Simulation summary

PBEsol gives a (111)-oriented SrTiO$_3$/SrZrO$_3$ perovskite superlattice (2/2 periodicity in cation planes, stress-free cell of Pc symmetry) (remark: not checked against measurements) a lowest zone-center optical phonon (40-atom cell, no LO-TO splitting) of 67 cm-1 and a highest zone-center optical phonon (40-atom cell, no LO-TO splitting) of 813 cm-1.

PBEsol gives rutile TiO2 with 2 Sc for Ti and 1 Mo for Ti in 8 formula units (lowest arrangement found, stress-free, space group Imm2) (remark: not checked against measurements) a lowest zone-center optical phonon (24-atom cell, no LO-TO splitting) of 91 cm-1 and a highest zone-center optical phonon (24-atom cell, no LO-TO splitting) of 863 cm-1.